At the r2SCAN+SOC level, TiNbV4 (F-43m) shows a cell volume per atom of 14.9 Å^3/atom.